When the step Mo((CH3)3CN)2(N(CH3)2)2* ⟶ Mo((CH3)3CN)2(N(CH3)2)* + N(CH3)2* over Mo(110) bearing 9.1 × 10¹⁴ CO cm⁻² (supercell area of 1.75 nm²) is calculated with harmonic transition-state theory on RPBE//rev-vdW-DF2 (remark: may be too fast, as any rise to the separated fragments isn't counted; the reactant is unbound in this method, so this means little), the log10(kf/s⁻¹) at 200 °C is 13.0, the log10(kf/s⁻¹) at 300 °C is 13.1 and the log10(kf/s⁻¹) at 400 °C is 13.1. We ran harmonic transition-state theory on rev-vdW-DF2 on the surface step Rh(CH2CHCH2)3* + H* → Rh(CH2CHCH2)2* + CH3CHCH2* on an Rh(111) slab carrying 5.1 preadsorbed H atoms per nm² (supercell area of 1.57 nm²) (remark: this method missed its lab check on clean surfaces' barriers; a lower path, on which other bonds change too, may exist; the path may rise further; only an estimate, as no saddle converged; may be too fast, as any rise to the separated fragments isn't counted) and found that its lg(kf/s⁻¹) at 200 °C, site-normalised, unit coverages is 6.2, its lg(kf/s⁻¹) at 300 °C, site-normalised, unit coverages is 7.2 and its lg(kf/s⁻¹) at 400 °C, site-normalised, unit coverages is 7.8. When the reaction Ir(cod)(Cp)* + O* → Ir(Cp)* + cyclo[CH(O)CH2CH2CHCHCH2CH2CH]* on Ir(211) (cod: 1,5-cyclooctadiene) is calculated with harmonic transition-state theory on r²SCAN+rVV10//rev-vdW-DF2 (remark: the same calculation in rev-vdW-DF2 missed its lab check on barriers; an adsorbate's ring lies on the surface, and has nearly left its metal; the saddle is only one stage's, and another may be higher; the barrier may be far too high, as the path may not begin at the reactant's lowest pose; DFT didn't follow the whole path), the lg(kf/s⁻¹) at 200 °C, site-normalised, unit coverages is -24.2, the lg(kf/s⁻¹) at 300 °C, site-normalised, unit coverages is -17.9 and the lg(kf/s⁻¹) at 400 °C, site-normalised, unit coverages is -13.4.